Formula, Symmetry, Theory, Result
Cu2ZnIn2SeS4, Cm, DFT (r2SCAN), heat of formation -0.7 eV per atom
AgAlSSe, Cc, PET-OMat-S (machine-learned potential), volume 23 Å³ per atom